| formula | space group | theory | result |
|---|---|---|---|
| ZrOsP | P-62m, #189 | DFT-PBE | DOS near E$_F$ (about ±0.4 eV) 0.476 states/eV per atom |
| FeNiPt2 | P4/mmm | BLYP | DOS near E$_F$ (about ±0.4 eV) 0.940 states/eV per atom; electron spin polarization in an energy window around E$_F$ -53.51 %; largest local spin magnetic moment μ$_{spin}$ 3.066 μ_B |